Relaxed structures from a DFT study of Mg on Si's site at the C core of the basal 30° Shockley partial in SiC (P63mc)

They can include metastable forms and reference structures, such as a clean host or a free molecule. Learned potentials proposed many of the starting structures, and made any amorphous part.

The defect in the dipole's cell (C448MgSi447, charge -2), relaxed in r2SCAN:
896
Lattice="19.1785 -20.1684 -0.681 18.2296 20.1684 0.7312 0 0 12.3107" pbc="T T T"
Si 20.817 -2.199 0.129
C 15.421 -0.334 0.085
C 17.267 -17.957 0.193
Si 20.833 -17.331 0.198
C 20.899 -5.354 0.24
Si 19.105 -4.728 0.227
C 19.057 -2.836 0.154
C 24.435 -2.799 0.182
Si 15.489 -2.22 0.194
Si 26.209 -2.136 0.195
C 15.551 -15.436 0.286
C 20.883 -15.44 0.251
Si 19.112 -14.808 0.261
C 19.139 -12.914 0.292
C 24.499 -12.924 0.314
Si 15.584 -12.289 0.326
Si 20.924 -12.289 0.292
C 15.593 -10.408 0.326
C 20.931 -10.398 0.303
Si 17.369 -9.773 0.303
Si 22.713 -9.761 0.323
C 17.365 -7.885 0.285
C 22.707 -7.86 0.316
Si 15.584 -7.264 0.299
Si 20.918 -7.243 0.283
C 15.57 -5.388 0.273
Si 13.786 -4.766 0.322
Si 24.474 -4.695 0.276
C 13.757 -2.9 0.297
C 13.805 -12.906 0.365
C 10.256 -10.395 0.43
C 26.287 -10.4 0.383
Si 12.037 -9.775 0.378
Si 28.071 -9.767 0.448
C 12.033 -7.899 0.36
Si 10.253 -7.287 0.425
Si 26.285 -7.21 0.391
C 10.247 -5.425 0.436
C 26.282 -5.297 0.357
Si 10.251 -2.329 0.381
C 28.066 -7.852 0.475
Si 8.479 -4.786 0.505
Si 29.896 -4.698 0.543
C 31.674 -5.349 0.596
C 8.479 -2.915 0.552
C 29.941 -2.8 0.603
Si 8.651 0.236 0.635
C 3.216 -2.844 0.673
Si 4.998 -2.218 0.66
Si 31.754 -2.191 0.69
C 5.05 -0.324 0.771
C 31.88 -0.297 0.838
Si 3.315 0.315 0.789
Si 35.421 0.321 0.84
Si 30.143 0.344 0.911
C 3.417 2.206 0.877
Si 7.051 2.786 0.94
C 8.839 2.116 0.992
C 30.202 2.242 1.025
Si 33.739 2.845 0.962
C 7.086 4.689 0.995
Si 5.303 5.339 0.965
Si 7.112 7.86 1.038
Si 28.48 2.971 1.142
Si 10.697 5.29 1.111
Si 32.016 5.374 1.07
C 10.689 7.214 1.119
C 12.495 4.679 1.242
C 28.49 4.826 1.163
Si 26.709 5.42 1.24
C 26.708 7.295 1.232
Si 12.472 7.851 1.199
Si 28.487 7.904 1.174
C 12.463 9.757 1.212
Si 24.926 10.399 1.231
C 24.928 12.276 1.23
Si 12.473 12.923 1.246
C 25 2.252 1.313
Si 12.512 2.766 1.318
C 17.866 4.725 1.35
C 23.182 4.752 1.319
Si 16.072 5.342 1.314
Si 21.402 5.371 1.338
C 16.052 7.245 1.276
C 21.384 7.264 1.306
Si 17.825 7.873 1.299
Si 23.152 7.896 1.283
C 17.818 9.765 1.29
C 23.149 9.775 1.267
Si 14.248 10.389 1.258
Si 19.596 10.398 1.292
C 14.253 12.292 1.281
C 19.604 12.292 1.302
Si 17.828 12.915 1.309
Si 23.16 12.91 1.274
C 17.853 14.805 1.342
C 23.174 14.791 1.308
Si 16.082 15.438 1.34
Si 21.412 15.432 1.342
Si 25.074 0.353 1.434
C 14.336 2.182 1.405
C 19.709 2.216 1.421
Si 17.912 2.832 1.415
Si 23.222 2.864 1.368
C 16.132 17.334 1.402
Si 17.923 17.964 1.421
C 23.347 -0.297 1.522
Si 19.811 0.319 1.53
C 18 19.86 1.499
C 18.075 -0.323 1.569
Si 14.445 0.283 1.581
C 19.926 -17.958 1.723
Si 18.165 -17.328 1.741
C 16.405 -2.852 1.73
C 21.735 -2.823 1.691
Si 18.153 -2.21 1.682
Si 23.502 -2.181 1.686
C 12.659 -0.361 1.698
C 18.212 -15.439 1.795
Si 16.445 -14.806 1.825
Si 21.792 -14.814 1.798
C 21.817 -12.915 1.829
Si 18.251 -12.29 1.835
C 18.26 -10.404 1.84
Si 20.038 -9.767 1.838
C 14.696 -7.888 1.848
C 20.032 -7.873 1.824
Si 18.248 -7.253 1.816
C 18.23 -5.368 1.779
C 23.584 -5.334 1.818
Si 16.443 -4.74 1.792
Si 21.783 -4.717 1.773
C 27.209 -2.72 1.815
Si 12.834 -2.239 1.811
C 16.47 -12.915 1.856
Si 12.923 -12.276 1.915
Si 23.606 -12.293 1.85
C 12.928 -10.403 1.909
C 23.609 -10.395 1.868
Si 14.703 -9.773 1.868
Si 25.394 -9.759 1.912
C 25.388 -7.846 1.918
Si 12.913 -7.271 1.888
Si 23.598 -7.229 1.86
C 12.896 -5.397 1.876
Si 27.192 -4.653 1.902
Si 9.364 -9.775 1.979
C 9.361 -7.904 1.97
Si 7.59 -7.276 2.029
Si 28.966 -7.223 2.032
C 28.976 -5.315 2.05
Si 11.118 -4.765 1.958
C 11.074 -2.856 1.982
C 7.596 -5.405 2.056
Si 5.84 -4.748 2.113
Si 7.664 -2.259 2.131
Si 29.052 -2.159 2.144
Si 32.582 -4.722 2.159
C 5.871 -2.857 2.175
C 32.633 -2.824 2.228
Si 2.348 -2.207 2.223
C 7.8 -0.368 2.23
Si 34.432 -2.201 2.268
C 2.41 -0.312 2.305
Si 0.664 0.32 2.323
Si 6.017 0.287 2.295
Si 27.636 0.55 2.347
C 34.52 -0.306 2.368
Si 32.762 0.329 2.403
C 6.118 2.178 2.448
Si 4.343 2.821 2.432
C 29.275 -0.293 2.455
C 32.844 2.219 2.497
C 4.391 4.716 2.488
Si 9.781 2.721 2.612
Si 31.092 2.861 2.567
C 9.789 4.648 2.62
C 31.124 4.749 2.615
Si 8.002 5.307 2.557
C 8.006 7.225 2.583
Si 9.794 7.848 2.648
C 27.62 2.368 2.705
Si 29.369 5.418 2.695
C 29.376 7.293 2.705
C 9.786 9.759 2.676
Si 11.569 10.394 2.741
Si 25.851 2.918 2.823
C 25.827 4.79 2.797
Si 13.39 5.322 2.782
Si 24.052 5.396 2.843
C 13.374 7.232 2.75
C 18.721 7.255 2.845
C 24.042 7.28 2.82
Si 15.152 7.862 2.802
Si 20.492 7.883 2.843
Si 25.816 7.903 2.778
C 15.144 9.76 2.802
C 20.486 9.77 2.829
C 25.814 9.774 2.762
Si 16.925 10.393 2.826
Si 22.262 10.402 2.811
C 11.569 12.304 2.77
C 16.932 12.292 2.842
C 22.268 12.29 2.815
Si 15.153 12.915 2.83
Si 20.497 12.915 2.842
C 11.604 2.134 2.874
C 22.359 2.23 2.926
Si 15.232 2.815 2.932
Si 20.575 2.846 2.946
C 15.19 4.712 2.854
C 20.528 4.736 2.888
Si 18.742 5.358 2.882
C 15.179 14.809 2.863
C 20.516 14.801 2.875
Si 18.751 15.436 2.891
C 18.793 17.33 2.95
C 26.057 -0.247 2.988
Si 22.45 0.335 3.042
C 17.04 2.204 2.964
C 15.415 -0.339 3.115
C 20.711 -0.312 3.087
Si 17.153 0.306 3.076
C 19.059 -2.836 3.235
Si 20.818 -2.199 3.209
C 17.267 -17.957 3.271
Si 20.836 -17.333 3.274
C 20.885 -15.441 3.327
Si 19.113 -14.809 3.338
C 15.567 -5.383 3.347
C 20.9 -5.355 3.32
Si 19.106 -4.729 3.306
C 13.751 -2.877 3.336
C 24.451 -2.786 3.259
Si 15.495 -2.225 3.254
Si 26.237 -2.117 3.279
Si 11.799 0.245 3.276
C 15.551 -15.435 3.363
C 13.806 -12.906 3.443
C 19.139 -12.914 3.369
C 24.498 -12.921 3.391
Si 15.584 -12.289 3.402
Si 20.925 -12.29 3.369
C 15.593 -10.408 3.401
C 20.932 -10.398 3.38
Si 17.369 -9.773 3.38
Si 22.714 -9.763 3.4
C 12.032 -7.902 3.438
C 17.364 -7.883 3.361
C 22.707 -7.862 3.394
Si 15.583 -7.262 3.377
Si 20.919 -7.244 3.361
C 26.284 -5.297 3.433
Si 13.784 -4.76 3.388
Si 24.48 -4.689 3.354
C 10.255 -10.394 3.509
C 26.287 -10.4 3.46
Si 12.036 -9.777 3.455
Si 28.071 -9.767 3.525
Si 10.253 -7.287 3.494
Si 26.286 -7.21 3.467
C 10.248 -5.423 3.506
C 28.067 -7.852 3.552
Si 8.479 -4.79 3.595
Si 29.895 -4.699 3.625
Si 10.237 -2.319 3.616
C 31.673 -5.349 3.674
C 8.475 -2.919 3.66
C 3.218 -2.844 3.745
C 29.937 -2.802 3.693
Si 5.002 -2.219 3.731
Si 31.749 -2.187 3.775
C 5.075 -0.325 3.81
Si 3.327 0.313 3.845
C 31.86 -0.293 3.934
Si 8.594 0.26 3.858
Si 35.422 0.321 3.919
Si 30.102 0.352 4.006
C 3.423 2.204 3.952
Si 7.039 2.801 4.024
Si 33.739 2.846 4.04
Si 5.301 5.343 4.043
C 8.81 2.14 4.083
C 30.204 2.24 4.11
C 7.08 4.698 4.074
Si 32.017 5.374 4.148
Si 7.112 7.86 4.117
C 10.219 -0.507 4.161
Si 28.474 2.927 4.229
C 28.485 4.801 4.245
Si 10.7 5.295 4.19
C 10.69 7.217 4.195
C 12.503 4.693 4.312
Si 26.711 5.414 4.318
C 26.709 7.292 4.31
Si 12.473 7.854 4.273
Si 28.486 7.906 4.252
C 12.464 9.759 4.287
C 23.149 9.775 4.345
Si 14.248 10.389 4.335
Si 24.927 10.4 4.308
C 24.929 12.279 4.306
Si 12.472 12.923 4.324
C 24.999 2.262 4.388
Si 12.534 2.791 4.406
Si 23.223 2.865 4.444
C 17.865 4.725 4.427
C 23.182 4.753 4.397
Si 16.072 5.344 4.394
Si 21.402 5.372 4.416
C 16.052 7.246 4.352
C 21.383 7.264 4.384
Si 17.826 7.873 4.376
Si 23.152 7.896 4.361
C 17.818 9.765 4.368
Si 19.596 10.398 4.37
C 14.253 12.293 4.358
C 19.604 12.292 4.38
Si 17.828 12.915 4.387
Si 23.16 12.91 4.35
C 17.853 14.805 4.42
C 23.174 14.792 4.381
Si 16.083 15.438 4.418
Si 21.412 15.433 4.418
Si 25.114 0.37 4.496
C 14.36 2.191 4.477
C 19.708 2.215 4.499
Si 17.912 2.832 4.495
C 16.132 17.334 4.479
Si 17.923 17.964 4.499
C 18.06 -0.321 4.641
C 23.368 -0.288 4.584
Si 14.543 0.29 4.644
Si 19.803 0.319 4.605
C 17.999 19.859 4.58
C 12.853 -0.368 4.704
C 19.931 -17.96 4.8
Si 18.167 -17.33 4.818
C 16.395 -2.848 4.805
C 21.739 -2.82 4.767
Si 18.147 -2.209 4.758
Si 23.507 -2.173 4.759
C 18.214 -15.44 4.872
Si 16.445 -14.806 4.903
Si 21.789 -14.811 4.876
C 16.469 -12.914 4.934
C 21.815 -12.913 4.906
Si 18.251 -12.29 4.913
Si 23.605 -12.293 4.928
C 18.26 -10.404 4.918
C 23.609 -10.394 4.946
Si 14.707 -9.778 4.946
Si 20.038 -9.768 4.916
C 14.706 -7.899 4.926
C 20.031 -7.873 4.902
Si 18.246 -7.252 4.894
Si 23.598 -7.229 4.935
C 12.929 -5.428 4.947
C 18.227 -5.367 4.857
C 23.585 -5.334 4.892
Si 16.438 -4.738 4.87
Si 21.785 -4.715 4.85
C 27.199 -2.73 4.896
Si 12.885 -2.257 4.884
Si 12.924 -12.275 4.993
C 12.928 -10.401 4.987
Si 25.394 -9.757 4.989
C 9.365 -7.893 5.049
C 25.389 -7.844 4.995
Si 12.929 -7.287 4.964
Si 11.158 -4.833 5.031
Si 27.189 -4.657 4.981
C 11.174 -3.007 5.04
Si 9.366 -9.77 5.058
Si 7.59 -7.276 5.108
Si 28.965 -7.224 5.11
C 7.591 -5.407 5.135
C 28.974 -5.319 5.129
Si 5.833 -4.753 5.192
Si 32.584 -4.723 5.236
Si 7.611 -2.247 5.215
Si 29.023 -2.148 5.223
C 5.845 -2.868 5.253
C 32.637 -2.827 5.304
Si 2.357 -2.207 5.301
Si 34.434 -2.201 5.345
C 7.619 -0.356 5.319
C 2.435 -0.312 5.38
C 34.526 -0.306 5.443
Si 0.675 0.318 5.399
Si 5.935 0.304 5.383
C 29.163 -0.262 5.516
Si 32.774 0.331 5.472
C 6.098 2.192 5.528
Si 4.335 2.832 5.512
C 32.847 2.22 5.574
Si 31.096 2.863 5.641
C 4.384 4.723 5.566
Si 8.005 5.31 5.636
Si 9.809 2.735 5.684
C 9.795 4.659 5.696
C 31.126 4.75 5.692
C 8.006 7.228 5.661
Si 9.793 7.852 5.726
C 27.591 2.372 5.778
Si 29.371 5.42 5.764
C 13.376 7.244 5.824
C 29.377 7.294 5.779
C 9.786 9.762 5.753
C 25.816 9.776 5.838
Si 11.569 10.394 5.819
C 11.569 12.304 5.847
C 10.258 -0.505 5.902
C 11.643 2.158 5.927
Si 25.837 2.928 5.898
C 15.19 4.718 5.933
C 25.821 4.797 5.877
Si 13.392 5.338 5.862
Si 24.049 5.4 5.921
C 18.721 7.255 5.922
C 24.041 7.283 5.898
Si 15.153 7.866 5.88
Si 20.491 7.883 5.921
Si 25.817 7.904 5.855
C 15.145 9.763 5.88
C 20.486 9.77 5.907
Si 16.925 10.394 5.904
Si 22.262 10.403 5.889
C 16.933 12.292 5.92
C 22.268 12.291 5.893
Si 15.154 12.915 5.907
Si 20.497 12.916 5.92
C 15.18 14.808 5.94
C 25.95 -0.284 6.045
C 17.04 2.208 6.045
C 22.362 2.23 6.004
Si 15.227 2.82 6.02
Si 20.576 2.845 6.024
C 20.528 4.735 5.966
Si 18.741 5.357 5.96
C 20.518 14.803 5.952
Si 18.752 15.437 5.969
C 18.797 17.332 6.027
Si 22.458 0.335 6.111
Si 27.591 0.554 6.141
C 15.434 -0.329 6.209
C 20.713 -0.311 6.161
Si 11.914 0.251 6.186
Si 17.157 0.309 6.167
C 17.268 -17.957 6.349
C 19.057 -2.835 6.31
C 24.434 -2.799 6.338
Si 15.494 -2.216 6.34
Si 20.817 -2.198 6.285
Si 20.836 -17.333 6.353
C 15.551 -15.436 6.442
C 20.885 -15.441 6.405
Si 19.113 -14.809 6.416
C 19.14 -12.914 6.447
Si 20.925 -12.289 6.447
C 17.364 -7.883 6.44
Si 20.918 -7.243 6.438
C 15.569 -5.385 6.426
C 20.899 -5.354 6.396
Si 19.105 -4.727 6.383
Si 24.474 -4.695 6.432
C 13.759 -2.887 6.422
Si 26.209 -2.137 6.35
C 13.805 -12.906 6.521
C 24.497 -12.922 6.468
Si 15.584 -12.288 6.482
C 15.593 -10.406 6.482
C 20.932 -10.398 6.458
C 26.286 -10.396 6.536
Si 12.036 -9.773 6.534
Si 17.369 -9.772 6.458
Si 22.714 -9.761 6.478
C 12.033 -7.896 6.516
C 22.707 -7.86 6.471
Si 15.583 -7.261 6.455
Si 26.285 -7.21 6.546
C 26.282 -5.297 6.513
Si 13.787 -4.756 6.466
Si 10.264 -2.302 6.517
C 10.257 -10.394 6.586
Si 28.071 -9.766 6.603
C 28.067 -7.851 6.63
Si 10.255 -7.278 6.582
C 10.253 -5.41 6.591
Si 8.485 -4.779 6.662
Si 29.896 -4.698 6.698
C 8.492 -2.905 6.704
C 31.674 -5.348 6.751
C 3.22 -2.844 6.827
C 29.941 -2.8 6.759
Si 5.004 -2.219 6.817
Si 31.754 -2.192 6.846
Si 8.687 0.256 6.768
C 5.077 -0.325 6.92
Si 3.33 0.313 6.942
C 31.88 -0.297 6.993
Si 35.421 0.321 6.995
C 3.423 2.204 7.032
Si 30.142 0.344 7.066
C 8.843 2.129 7.142
Si 7.058 2.79 7.095
Si 33.739 2.845 7.118
C 7.083 4.694 7.15
Si 5.303 5.339 7.119
C 30.202 2.242 7.181
Si 32.017 5.374 7.226
Si 7.109 7.866 7.194
Si 28.479 2.971 7.297
C 28.49 4.826 7.319
Si 10.695 5.306 7.273
C 10.687 7.227 7.273
Si 28.487 7.904 7.329
C 12.503 4.722 7.379
Si 26.709 5.42 7.395
C 16.051 7.248 7.431
C 26.708 7.296 7.388
Si 12.472 7.854 7.353
Si 23.152 7.896 7.439
C 12.465 9.76 7.366
C 17.818 9.766 7.445
C 23.149 9.775 7.422
Si 14.248 10.39 7.413
Si 19.596 10.398 7.447
Si 24.926 10.399 7.385
C 14.254 12.293 7.436
C 24.927 12.276 7.383
Si 12.473 12.923 7.402
Si 23.16 12.91 7.43
C 24.999 2.252 7.469
Si 12.502 2.814 7.493
Si 23.222 2.864 7.524
C 17.864 4.726 7.506
C 23.182 4.752 7.475
Si 16.069 5.345 7.474
Si 21.401 5.371 7.494
C 21.383 7.264 7.462
Si 17.824 7.873 7.455
C 19.604 12.293 7.457
Si 17.829 12.915 7.464
C 17.853 14.806 7.497
C 23.174 14.791 7.463
Si 16.082 15.438 7.495
Si 21.413 15.433 7.498
Si 25.073 0.353 7.59
C 14.338 2.198 7.556
C 19.708 2.216 7.577
Si 17.911 2.833 7.574
C 16.132 17.334 7.557
Si 17.924 17.964 7.576
C 12.776 -0.385 7.677
C 18.064 -0.321 7.724
C 23.345 -0.297 7.679
Si 14.453 0.288 7.712
Si 19.804 0.319 7.686
C 18 19.859 7.655
C 21.733 -2.822 7.847
Si 18.147 -2.208 7.837
Si 23.501 -2.181 7.842
C 19.928 -17.959 7.878
Si 18.167 -17.329 7.896
C 18.213 -15.44 7.95
C 18.228 -5.367 7.934
Si 16.44 -4.737 7.947
Si 21.782 -4.717 7.929
C 16.398 -2.849 7.884
Si 12.842 -2.191 7.95
Si 16.446 -14.806 7.98
Si 21.793 -14.815 7.954
C 16.47 -12.915 8.011
C 21.816 -12.915 7.984
Si 18.251 -12.29 7.991
Si 23.605 -12.292 8.006
C 18.26 -10.404 7.996
C 23.609 -10.393 8.023
Si 14.702 -9.77 8.024
Si 20.038 -9.767 7.993
C 14.695 -7.884 8.003
C 20.032 -7.872 7.979
Si 12.912 -7.259 8.042
Si 18.247 -7.251 7.971
Si 23.598 -7.229 8.015
C 12.895 -5.38 8.025
C 23.583 -5.333 7.973
C 27.208 -2.72 7.97
Si 12.923 -12.275 8.071
C 12.928 -10.401 8.064
Si 9.365 -9.773 8.134
Si 25.393 -9.757 8.067
C 9.362 -7.901 8.123
C 25.388 -7.844 8.074
Si 11.118 -4.731 8.116
Si 27.192 -4.654 8.058
C 11.071 -2.805 8.138
Si 7.59 -7.277 8.181
Si 28.966 -7.223 8.187
C 7.597 -5.409 8.205
C 28.976 -5.316 8.205
Si 5.844 -4.747 8.268
Si 32.582 -4.722 8.315
C 5.877 -2.855 8.328
Si 7.678 -2.259 8.292
Si 29.052 -2.159 8.299
C 32.632 -2.824 8.384
Si 2.351 -2.207 8.377
Si 34.432 -2.201 8.423
C 7.842 -0.368 8.379
C 2.417 -0.312 8.455
C 34.52 -0.306 8.523
Si 0.668 0.319 8.475
Si 6.043 0.287 8.451
Si 27.636 0.55 8.502
C 29.275 -0.293 8.61
Si 32.762 0.329 8.558
C 6.125 2.178 8.602
Si 4.348 2.819 8.588
C 4.391 4.716 8.643
C 32.844 2.219 8.652
Si 31.092 2.861 8.722
Si 7.993 5.327 8.713
C 7.997 7.241 8.738
Si 9.796 2.759 8.771
C 9.76 4.689 8.771
C 31.124 4.749 8.77
Si 29.369 5.418 8.85
Si 9.79 7.852 8.804
C 9.785 9.762 8.832
C 27.62 2.368 8.86
Si 13.386 5.329 8.941
C 13.374 7.24 8.908
C 29.376 7.293 8.86
Si 25.817 7.903 8.933
C 25.815 9.775 8.916
Si 11.569 10.393 8.897
C 11.57 12.304 8.925
C 11.57 2.324 8.982
Si 25.851 2.918 8.979
C 15.187 4.713 9.012
C 20.527 4.736 9.044
C 25.827 4.79 8.952
Si 18.74 5.358 9.038
Si 24.052 5.396 8.998
C 18.72 7.255 9
C 24.043 7.281 8.975
Si 15.151 7.864 8.959
Si 20.491 7.883 8.999
C 15.144 9.762 8.958
C 20.486 9.77 8.985
Si 16.925 10.393 8.982
Si 22.262 10.403 8.966
C 16.932 12.292 8.998
C 22.268 12.29 8.97
Si 15.153 12.915 8.985
Si 20.497 12.915 8.997
C 15.179 14.809 9.018
C 20.517 14.802 9.03
Si 18.751 15.436 9.046
C 26.056 -0.247 9.144
C 17.036 2.205 9.121
C 22.358 2.23 9.082
Si 15.221 2.809 9.09
Si 20.573 2.846 9.103
C 18.795 17.33 9.105
C 20.704 -0.312 9.243
Si 17.136 0.306 9.238
Si 22.445 0.335 9.198
C 15.401 -0.337 9.275
C 17.268 -17.957 9.425
Si 20.837 -17.333 9.428
C 19.054 -2.835 9.391
C 24.451 -2.786 9.414
Si 15.481 -2.218 9.41
Si 20.813 -2.199 9.365
Si 26.236 -2.117 9.434
Mg 11.711 0.241 9.385
C 15.551 -15.435 9.518
C 20.885 -15.441 9.483
Si 19.113 -14.809 9.493
C 19.139 -12.914 9.524
C 24.494 -12.918 9.547
Si 20.925 -12.289 9.524
C 20.932 -10.398 9.535
Si 17.369 -9.772 9.535
C 17.363 -7.882 9.516
C 22.706 -7.861 9.55
Si 15.582 -7.258 9.532
Si 20.918 -7.243 9.516
C 15.565 -5.38 9.502
C 20.898 -5.354 9.475
Si 13.782 -4.747 9.54
Si 19.103 -4.727 9.462
Si 24.479 -4.689 9.509
C 13.744 -2.871 9.488
C 13.806 -12.906 9.598
Si 15.584 -12.288 9.557
C 15.593 -10.407 9.556
C 26.285 -10.396 9.617
Si 12.037 -9.773 9.609
Si 22.714 -9.762 9.556
C 12.034 -7.897 9.592
Si 10.255 -7.281 9.646
Si 26.285 -7.21 9.623
C 26.284 -5.297 9.589
C 10.256 -10.393 9.664
Si 28.071 -9.766 9.681
C 28.067 -7.851 9.708
C 10.249 -5.418 9.657
Si 8.475 -4.795 9.748
C 31.673 -5.349 9.83
Si 29.895 -4.699 9.78
C 8.461 -2.944 9.812
C 29.937 -2.802 9.849
Si 10.215 -2.289 9.825
C 3.22 -2.843 9.899
Si 5.006 -2.218 9.887
Si 31.749 -2.187 9.93
C 5.078 -0.323 9.96
Si 3.33 0.313 9.996
C 31.86 -0.293 10.089
Si 8.596 0.257 10.055
Si 35.423 0.321 10.073
C 3.424 2.205 10.106
Si 30.102 0.352 10.161
C 8.805 2.152 10.239
Si 7.041 2.805 10.181
Si 33.739 2.846 10.195
C 7.074 4.705 10.229
Si 5.299 5.345 10.2
C 30.205 2.24 10.265
Si 10.697 5.296 10.34
Si 32.018 5.374 10.303
Si 7.108 7.865 10.273
Si 28.474 2.928 10.384
C 28.485 4.802 10.4
C 10.687 7.221 10.352
Si 12.472 7.851 10.433
Si 28.486 7.907 10.407
C 12.464 9.758 10.445
C 10.082 -0.596 10.516
C 24.999 2.261 10.543
Si 12.5 2.784 10.517
C 12.504 4.706 10.479
Si 16.067 5.341 10.55
Si 26.711 5.415 10.473
C 16.05 7.245 10.51
C 21.383 7.264 10.539
C 26.709 7.293 10.465
Si 17.824 7.873 10.533
Si 23.152 7.896 10.516
C 17.818 9.765 10.523
C 23.149 9.775 10.5
Si 14.248 10.389 10.491
Si 19.596 10.398 10.525
Si 24.926 10.4 10.463
C 14.254 12.293 10.514
C 19.604 12.292 10.535
C 24.929 12.278 10.46
Si 12.473 12.923 10.479
Si 17.829 12.915 10.542
Si 23.161 12.911 10.505
C 23.175 14.792 10.536
C 14.339 2.179 10.629
Si 23.223 2.865 10.599
C 17.862 4.724 10.584
C 23.182 4.753 10.552
Si 21.401 5.372 10.57
C 17.853 14.805 10.575
Si 16.083 15.438 10.573
Si 21.414 15.433 10.573
C 16.133 17.334 10.634
C 23.366 -0.289 10.739
Si 25.113 0.37 10.651
C 19.704 2.215 10.656
Si 17.907 2.83 10.651
Si 17.924 17.964 10.653
C 18.001 19.859 10.733
C 18.047 -0.322 10.803
Si 14.493 0.266 10.812
Si 19.794 0.318 10.763
C 21.737 -2.82 10.922
Si 18.139 -2.209 10.915
Si 23.506 -2.173 10.914
C 19.93 -17.959 10.955
Si 18.167 -17.33 10.973
C 18.213 -15.44 11.027
Si 21.788 -14.809 11.033
Si 18.245 -7.252 11.049
C 18.225 -5.366 11.012
C 23.584 -5.334 11.047
Si 16.434 -4.736 11.026
Si 21.784 -4.715 11.005
C 16.386 -2.847 10.964
C 12.888 -0.455 11.02
Si 16.445 -14.806 11.058
C 16.469 -12.914 11.089
C 21.814 -12.911 11.063
Si 12.924 -12.275 11.147
Si 18.251 -12.29 11.068
Si 23.605 -12.292 11.085
C 12.929 -10.401 11.141
C 18.259 -10.404 11.073
C 23.609 -10.394 11.102
Si 14.707 -9.777 11.101
Si 20.038 -9.767 11.071
Si 25.393 -9.757 11.146
C 14.707 -7.899 11.081
C 20.031 -7.873 11.057
Si 12.931 -7.284 11.119
Si 23.598 -7.229 11.091
C 12.931 -5.427 11.105
Si 27.189 -4.657 11.136
C 27.2 -2.73 11.051
Si 12.883 -2.26 11.063
Si 9.366 -9.77 11.211
C 9.365 -7.895 11.201
C 25.388 -7.844 11.152
Si 11.155 -4.837 11.189
C 11.171 -3.024 11.219
Si 7.589 -7.278 11.263
Si 28.965 -7.225 11.265
C 7.588 -5.414 11.291
C 28.974 -5.319 11.284
Si 5.834 -4.751 11.347
Si 32.584 -4.723 11.392
C 5.843 -2.868 11.412
Si 7.611 -2.237 11.364
Si 29.023 -2.148 11.378
C 32.637 -2.827 11.459
Si 2.357 -2.207 11.455
Si 34.435 -2.201 11.5
C 2.433 -0.312 11.532
C 7.571 -0.345 11.502
Si 5.908 0.312 11.549
C 34.526 -0.306 11.598
Si 0.674 0.318 11.552
Si 32.774 0.331 11.627
C 29.163 -0.262 11.671
C 6.09 2.199 11.684
C 32.848 2.22 11.729
Si 4.331 2.836 11.668
C 4.381 4.726 11.723
Si 9.799 2.724 11.831
Si 31.096 2.863 11.796
C 31.126 4.75 11.847
Si 8.004 5.308 11.788
C 8.005 7.227 11.815
C 27.591 2.372 11.933
C 9.793 4.653 11.851
Si 29.371 5.421 11.919
C 29.377 7.294 11.934
Si 9.793 7.849 11.881
C 9.786 9.76 11.91
C 25.821 4.797 12.032
Si 13.387 5.323 12.02
C 13.374 7.235 11.99
Si 15.151 7.863 12.038
Si 25.817 7.904 12.01
C 15.144 9.761 12.036
C 25.816 9.777 11.994
Si 11.569 10.393 11.975
Si 22.262 10.403 12.044
C 11.569 12.303 12.003
C 22.269 12.291 12.048
C 10.207 -0.54 12.15
C 11.627 2.139 12.078
Si 25.837 2.928 12.053
C 15.186 4.708 12.091
C 20.528 4.735 12.121
Si 18.741 5.357 12.114
Si 24.049 5.4 12.075
C 18.721 7.254 12.078
C 24.041 7.283 12.053
Si 20.492 7.883 12.076
C 20.486 9.77 12.062
Si 16.924 10.393 12.06
C 16.932 12.291 12.075
Si 15.154 12.914 12.063
Si 20.497 12.916 12.075
C 15.18 14.808 12.096
C 20.519 14.803 12.107
Si 18.752 15.437 12.124
C 25.95 -0.284 12.2
C 17.034 2.204 12.202
C 22.362 2.23 12.159
Si 15.217 2.806 12.16
Si 20.576 2.845 12.179
C 18.797 17.332 12.182
C 20.713 -0.312 12.315
Si 11.861 0.225 12.333
Si 17.147 0.307 12.336
Si 22.458 0.335 12.265
Si 27.591 0.554 12.296
